Calculated properties

According to HSE06 on r²SCAN geometries, an O atom (bonded to 1 In, 1 Ga and 1 Zn at 1.82 to 2.02 Å) in amorphous InGaZnO4 of low density (5.24 g/cm³) (defect-free, quenched sample 5) (remark: such values missed their lab check; a learned potential made the glass) has a ¹⁷O QCC (C_Q) of 5.52 MHz.